Computed values

formula; space group; system; theory; remark; result
β-Nb2C (0001) surface; -; terminated by half a layer of C, with 3 Nb beneath; DFT-r2SCAN; -; E_vac − EF 4.74 eV
rhombohedral CuTi2S4 (0001) surface; -; terminated by half a layer of Ti, with Cu and 3 S beneath; DFT-r2SCAN; -; site-projected magnetic moment of the outermost Ti atoms 0.71 Bohr magnetons
triclinic In3AsSe6; #2; selenium-on-indium antisite defect (SeIn), on the 2i (0.35, 0.64, 0.64) site; DFT-HSE06; -; "transition level ε(+1/-1) measured from the VBM 0.75 eV; transition level ε(+1/-1) measured down from the CBM 0.66 eV"
tetragonal Zn2TiO4; #95; oxygen vacancy migration, ion charge: -2, path: the easiest; r²SCAN on a learned potential's paths; -; diffusion barrier 0.95 eV
chalcopyrite ZnSiAs2; #122; neodymium replacing zinc (NdZn), at the chemical potential limit most favorable to the defect; r²SCAN with HSE06 band edges; -; formation energy (EF = Eg/2) 2.96 eV
orthorhombic Ni3B (100) surface; #62; Ni-terminated, with B beneath; DFT-r2SCAN; -; surface energy 2.88 J m⁻²
zinc-blende SiGe; F-43m; interstitial F next to interstitial O, an ordered alloy; DFT-HSE06; -; "transition level ε(+1/-1) measured from the VBM 0.43 eV; transition level ε(+1/-1) measured down from the CBM 0.67 eV"
monoclinic HfO2; #14; titanium replacing hafnium (TiHf); r²SCAN with HSE06 band edges; further charges may be stable; photoluminescence linewidth at 300 K for recombination of a valence-band hole with the defect in charge state -1 0.64 eV
tetragonal BaCe2FeS5 (213) surface; #140; terminated by S (out of BaFeS), with BaFe (out of BaFeS) and Ce beneath and, on the other side, terminated by S (out of BaFeS), with S, BaFe (out of BaFeS) and CeS beneath; DFT-r2SCAN; -; "averaged surface energy E_surf 0.64 J m⁻²; mean direction-averaged surface stress (tensile positive) 0.6 N/m"
trigonal RbMgAsI6; #149; iodine interstitial (I_i), in equilibrium with the competing phases the host would decompose into; r²SCAN+rVV10 with HSE06 band edges; -; "charge-state +1 formation energy (EF at the VB maximum) -0.73 eV; charge-state 0 formation energy (EF at the VB maximum) 0.92 eV; charge-state -1 formation energy (EF at the VB maximum) 2.59 eV"
tetragonal BeCdGe2P4; #82; lithium replacing cadmium (LiCd); DFT-HSE06; -; "transition level ε(0/-1) measured from the VBM 0.04 eV; transition level ε(0/-1) measured down from the CBM 1.68 eV"
fluorite-type CaF2; -; diffusion of interstitial nitrogen, q=-1, unpaired electrons: 2; RPA+ on HSE06's orbitals; this method missed its lab check; three-dimensional diffusion barrier 0.65 eV
Zn2SeS; R3m; interstitial S, in the growth that favours it most; r²SCAN with HSE06 band edges; -; formation energy (EF = Eg/2) 2.35 eV
tetragonal EuPtAs (101) surface; #109; Eu-terminated, with As beneath; DFT-r2SCAN; -; E_vac − EF 2.80 eV
monoclinic Sr2ZnSbP; #11; aluminum replacing zinc (AlZn); r²SCAN+rVV10 with HSE06 band edges; -; "transition level ε(+1/0) measured from the VBM 0.70 eV; transition level ε(+1/0) measured down from the CBM 0.29 eV"
Cu3VSe4; P-43m; Cu vacancy; r²SCAN with HSE06 band edges; -; "number of singly occupied orbitals in the 0 charge state 1; number of singly occupied orbitals in the -1 charge state 0.00"